Calculated properties

* clean Si(001)-2×1, strained by −1.5% in its plane, reaction SiH3CH3(g) → SiH2CH3* + H* (dissociative adsorption) at the two atoms of one dimer (bare Si and bare Si), 2.29 nm² cell: transition-state theory on rev-vdW-DF2//r2SCAN+rVV10 (remark: r2SCAN+rVV10 missed its lab check on barriers) log10(k/s⁻¹) from the adsorbed state at 800 °C 10.4, log10(k/s⁻¹) from the adsorbed state at 1000 °C 10.7
* otherwise clean Si(001)-2×1, with its top layer of Ge, reaction GeH2* → Ge* + H2(g) (elimination from an adsorbed fragment; the group's H leaves with one of its own H atoms) bridging neighbouring atoms of two dimers in one row (Ge and Ge), 2.36 nm² cell: transition-state theory on rev-vdW-DF2//r2SCAN+rVV10 (remark: not checked against measurements; other bonds change too; the surface rearranged as it relaxed) log10 k (k in s⁻¹) at 400 °C 6.2, log10 k (k in s⁻¹) at 600 °C 7.9, log10 k (k in s⁻¹) at 800 °C 9.0, log10 k (k in s⁻¹) at 1000 °C 9.7
* W(110) with 0.9 Cl per nm² on its terrace, etch step *WCl + *Cl → WCl2(g) (the W is an adatom, and takes Cl from the terrace), 1.13 nm² cell: transition-state theory on r2SCAN+rVV10 (remark: not checked against measurements; a higher saddle may lie on the way; the products lie above the transition state) log10 k for crossing the barrier at 25 °C (k in s⁻¹) -0.4, log10 k for crossing the barrier at 250 °C (k in s⁻¹) 5.2, log10 k for crossing the barrier at 600 °C (k in s⁻¹) 8.1
* hydroxylated α-Al2O3(0001), with 15.3 bridging OH per nm², reaction O-H* + SiH2(NHtBu)2 → O-SiH2(NHtBu)* + tBuNH2 (first ligand exchange), 1.37 nm² cell: transition-state theory on rev-vdW-DF2//r2SCAN+rVV10 (remark: r2SCAN+rVV10 missed its lab check on barriers; a higher saddle may lie on the way) log10(k/s⁻¹) from the adsorbed state at 100 °C 1.3, log10(k/s⁻¹) from the adsorbed state at 200 °C 3.6, log10(k/s⁻¹) from the adsorbed state at 300 °C 5.1, log10(k/s⁻¹) from the adsorbed state at 400 °C 6.1
* adsorbate-free Ge(001)-(2×1) strained biaxially by +1.5% in the surface plane, reaction BH3(g) → BH2* + H* (dissociative adsorption) at the two atoms of one dimer (bare Ge and bare Ge), slab model with a 2.64 nm² lateral cell: transition-state theory on r2SCAN+rVV10 (remark: this method missed its lab check on barriers) log10(k/s⁻¹) from the adsorbed state at 300 °C 12.0, log10(k/s⁻¹) from the adsorbed state at 400 °C 12.2
* α-cristobalite SiO2(101) with 4.9 single silanols per nm², reaction O-H* + B2H6 → O-B2H5* + H2 (first ligand exchange), 1.63 nm² cell: transition-state theory on ωB97M-V//r2SCAN+rVV10 (remark: r2SCAN+rVV10 missed its lab check on barriers; a lower path may exist; other bonds change too) log10(k/s⁻¹) from the adsorbed state at 300 °C 3.1, log10(k/s⁻¹) from the adsorbed state at 400 °C 4.3
* clean monoclinic HfO2(-111) surface, ligand transfer O* + PCl3 → O-PCl2* + Cl*, which hands Cl to a top Hf atom (originally bonded to 6 O), periodic surface cell, 1.31 nm² in area: transition-state theory on ωB97M-V//r2SCAN+rVV10 (remark: not checked against measurements; the ligand ends on another atom) log10(k/s⁻¹) from the adsorbed state at 150 °C 12.0, log10(k/s⁻¹) from the adsorbed state at 250 °C 12.1, log10(k/s⁻¹) from the adsorbed state at 350 °C 12.2
* otherwise H-covered 4H-SiC(0001), reaction SiH3* + H* → SiH2* + H2(g) (elimination from an adsorbed fragment; the group's H leaves with the other site's H, and its Si atom bonds to that site) at two neighbouring top atoms (Si-SiH3 and Si-H), 0.98 nm² cell: transition-state theory on rev-vdW-DF2//r2SCAN+rVV10 (remark: not checked against measurements) log₁₀ k at 1100 °C (barrier crossing, k in s⁻¹) 2.3, log₁₀ k at 1350 °C (barrier crossing, k in s⁻¹) 3.9, log₁₀ k at 1600 °C (barrier crossing, k in s⁻¹) 5.1
* hydroxylated In2O3 (bixbyite) (111), 3.4 bridging OH/nm^2, reaction O-H* + HfCl4 → O-HfCl3* + HCl (first ligand exchange), slab model with a 1.78 nm² lateral cell: transition-state theory on HSE06-D3(BJ)//r2SCAN+rVV10 (remark: r2SCAN+rVV10 missed its lab check on barriers; the products lie above the transition state; the saddle may be that of another motion) log10(k/s⁻¹) from the adsorbed state at 100 °C -4.9, log10(k/s⁻¹) from the adsorbed state at 200 °C -1.0, log10(k/s⁻¹) from the adsorbed state at 300 °C 1.6, log10(k/s⁻¹) from the adsorbed state at 400 °C 3.4
* β-Si3N4(0001) with 6.0 NH2 and 6.0 NH per nm², reaction N-WCl4* + NH3 → N-WCl3(NH2)* + HCl (co-reactant's ligand exchange; following N-H* + WCl5 → N-WCl4* + HCl; the grafted W is bonded to one N of the surface; one surface proton has also moved), 1.50 nm² cell: transition-state theory on r2SCAN+rVV10 (remark: this method missed its lab check on barriers; the products lie above the transition state) log10(k/s⁻¹) from the adsorbed state at 400 °C 3.5
* adsorbate-free Si(001)-(2×1) strained biaxially by +3.0% in the surface plane, reaction Sn (second layer) + Si (top layer) → Sn (top layer) + Si (second layer) (direct exchange between the top two layers; the two bonded atoms swap places directly, with no adatom or vacancy to help), slab model with a 2.51 nm² lateral cell: transition-state theory on r2SCAN+rVV10 (remark: not checked against measurements) log10 k (k in s⁻¹) at 400 °C 2.6, log10 k (k in s⁻¹) at 600 °C 5.1, log10 k (k in s⁻¹) at 800 °C 6.6, log10 k (k in s⁻¹) at 1000 °C 7.7
* bare rutile SnO2(110), reaction HfCl4 → HfCl3* + Cl* (dissociative adsorption), slab model with a 1.29 nm² lateral cell: transition-state theory on RPBE//r2SCAN+rVV10 (remark: r2SCAN+rVV10 missed its lab check on barriers; sensitive to the slab's thickness; the saddle may be that of another motion) log10(k/s⁻¹) from the adsorbed state at 100 °C 11.9
* clean InP (110), reaction Mg (adatom) + In (top layer) → Mg (top layer) + In (adatom) (an adatom's exchange into the top layer), slab model with a 1.47 nm² lateral cell: transition-state theory on r2SCAN+rVV10 (remark: not checked against measurements; its electronic state is in doubt) log10 k (k in s⁻¹) at 400 °C 6.6, log10 k (k in s⁻¹) at 550 °C 7.8, log10 k (k in s⁻¹) at 700 °C 8.6
* Ru(0001) with 1.0 O/nm² on the terrace, etch step *RuO3 + *O → RuO4(g) (the Ru is an adatom, and takes O from the terrace), periodic surface cell, 1.01 nm² in area: transition-state theory on RPBE//r2SCAN+rVV10 (remark: not checked against measurements; a higher saddle may lie on the way; the products lie above the transition state; the saddle may be that of another motion) log10 k for crossing the barrier at 25 °C (k in s⁻¹) -2.4, log10 k for crossing the barrier at 250 °C (k in s⁻¹) 4.3, log10 k for crossing the barrier at 600 °C (k in s⁻¹) 7.9
* otherwise bare Si0.25Ge0.75(001)-2×1 surface, biaxially strained by −3.0% to match the in-plane lattice of Si, reaction Cl* + H* → HCl(g) (recombinative desorption) at neighbouring atoms of two dimers in one row (Si-Cl and Si-H), slab model with a 2.36 nm² lateral cell: transition-state theory on r2SCAN+rVV10 (remark: this method missed its lab check on barriers; a state with two lone dangling bonds may have a lower, spin-polarized form; one random arrangement of the alloy; the products lie above the transition state; the saddle may be that of another motion) log10 k (k in s⁻¹) at 300 °C -5.9, log10 k (k in s⁻¹) at 400 °C -2.9, log10 k (k in s⁻¹) at 500 °C -0.6
* clean Si(001)-(2×1) with a subsurface Sb atom under the reaction site, reaction GeH4(g) → GeH3* + H* (dissociative adsorption) at the two atoms of one dimer (bare Si and bare Si), slab model with a 2.36 nm² lateral cell: transition-state theory on HSE06-D3(BJ)//r2SCAN+rVV10 (remark: r2SCAN+rVV10 missed its lab check on barriers; a barrierless path may exist; its electronic state is in doubt) log10(k/s⁻¹) from the adsorbed state at 800 °C 10.3, log10(k/s⁻¹) from the adsorbed state at 1000 °C 10.6